First-principles data

1. InGaZnO4 in the amorphous state, O atom (bonded to 1 In, 1 Ga and 2 Zn; 3.45 Å from the defect) at an O vacancy holding one H (charge +1; as H on metal; the missing O was bonded to 2 In, 1 Ga and 1 Zn; nearest metals Ga at 1.7 Å, In at 2.4 Å, Zn at 2.6 Å, In at 2.8 Å and Zn at 3.2 Å): r2SCAN meta-GGA (remark: not checked against measurements; a learned potential made the glass; without the cell's charged background, about 0.2 eV higher per unit of positive charge; with the core hole its sign may differ) initial-state oxygen 1s core-electron binding energy minus its mean value in the film without defects -0.04 eV, defect-induced initial-state shift in the O 1s binding energy of the same atom 0.14 eV